Simulation summary

According to DFT-r2SCAN, Zn2SnO4 (P4122), with 25% of Sn replaced by W (3.1 × 10^21 cm^-3) (periodically doped with neutral impurities, r2SCAN cell parameters from before doping, excluding SOC) (remark: not checked against measurements; dopant states pin the Fermi level, so the carrier count is an estimate) has a W character of the CBM of 10 % and a minority-spin CBM minus majority-spin CBM of 0.115 eV.